a Ga dangling bond (backed by two As and one O) near the interface of Al2O3 on cation-terminated In0.5Ga0.5As(001), 0.5 Å into the In0.5Ga0.5As from interface 2, the lower cation-terminated (001) face of In0.5Ga0.5As against Al2O3, total charge 0, reaction: among the atoms of Ga• + HF, a step that breaks In-As, In-F, Al-O and O-H and forms Ga-F, In-H and Al-F by HSE06 (remark: one path at one site in one model; not checked against measurements) => asymptotic reaction energy (separated reactants to separated products) 0.57 eV
an In dangling bond (backed by two P and one O) near the interface of Al2O3 on In-terminated InP(001), 0.4 Å into the InP from interface 2, the lower cation-terminated (001) face of InP against Al2O3, total charge 0, reaction: among the atoms of In• + HF, a step that breaks In-O, In-O, Al-O and O-H and forms In-O, In-O, In-O and O-H by RPBE (remark: one path at one site in one model; not checked against measurements) => asymptotic reaction energy (separated reactants to separated products) 1.23 eV
•Ga≡N3 defect near the interface of Si3N4 on polar-face Al0.25Ga0.75N, 0.6 Å into the Al0.25Ga0.75N from interface 1, the metal face, (0001), of Al0.25Ga0.75N against Si3N4, total charge 0, reaction: among the atoms of Ga• + HF, a step that breaks Al-H and N-H and forms H-H by r²SCAN+rVV10 (remark: one path at one site in one model; a carrier stays in the bands, so the reacting atoms have another charge; not checked against measurements) => asymptotic reaction energy (separated reactants to separated products) -0.45 eV
Si dangling bond with mixed back-bonding (two O, one Si) near SiO2-covered Si(001), model 2, 0.9 Å into the amorphous SiO2 from interface 1, total charge 0, reaction: Si• + HF → Si-F + H by HISS (remark: one path at one site in one model; the released atom ends up bonded, not free; an end point may not be fully relaxed; not checked against measurements) => asymptotic reaction energy (separated reactants to separated products) -0.60 eV
an N dangling bond (backed by two Si) near the interface of Si3N4 on the polar faces of GaN, 1.8 Å into the amorphous Si3N4 from interface 2, the N face, (000-1), of GaN against Si3N4, total charge 0, reaction: among the atoms of N• + H2, a step that breaks N-H and N-H and forms N-H by HISS (remark: one path at one site in one model; an end point may not be fully relaxed; not checked against measurements) => asymptotic reaction energy (separated reactants to separated products) -0.26 eV
a Ga dangling bond (backed by three N) near the interface of SiO2 on the polar faces of Al0.25Ga0.75N, 0.6 Å into the Al0.25Ga0.75N from interface 1, the metal face, (0001), of Al0.25Ga0.75N against SiO2, total charge 0, reaction: Ga• + HF → Ga-F + H by LC-ωPBE (remark: one path at one site in one model; the released atom ends up bonded, not free; an end point may not be fully relaxed; not checked against measurements) => asymptotic reaction energy (separated reactants to separated products) -0.41 eV
a Si dangling bond (backed by one Ge, one O and one Si) near the interface of HfO2/SiO2 on Si0.75Ge0.25(001) strained to Si, 0.6 Å into the Si0.75Ge0.25 from interface 1, the upper (001) face of Si0.75Ge0.25 against SiO2, total charge 0, reaction: Si• + HCl → Si-Cl + H by HSE06 (remark: one path at one site in one model; the released atom ends up bonded, not free; an end point may not be fully relaxed; not checked against measurements) => asymptotic reaction energy (separated reactants to separated products) 0.79 eV